Simulation summary

oxygen vacancy with incorporated fluorine near the interface between amorphous SiO2 and the amorphous InGaZnO4 beneath it, 2.2 angstroms inside the InGaZnO4 (amorphous) from interface 2 by r²SCAN (remark: one site in one model; the defect moves or rebonds away from this site; an unsure charge correction; a lower structure may be missing; not checked against measurements) => binding energy (positive if bound) relative to a free F atom (Fermi level at the VBM of amorphous InGaZnO4) 3.57 eV, binding energy (positive if bound) relative to a free F atom (Fermi level at mid-gap of amorphous InGaZnO4) 4.32 eV, binding energy (positive if bound) relative to a free F atom (Fermi level at the CBM of amorphous InGaZnO4) 5.08 eV
oxygen vacancy with incorporated fluorine near the interface between amorphous Al2O3 and the amorphous InGaZnO4 beneath it, 2.0 angstroms inside the Al2O3 (amorphous) from interface 1 by HSE06 (remark: one site in one model; a lower structure may be missing; not checked against measurements) => binding energy (positive if bound) relative to a free F atom (Fermi level at the VBM of amorphous InGaZnO4) 3.35 eV, binding energy (positive if bound) relative to a free F atom (Fermi level at mid-gap of amorphous InGaZnO4) 4.66 eV, binding energy (positive if bound) relative to a free F atom (Fermi level at the CBM of amorphous InGaZnO4) 5.97 eV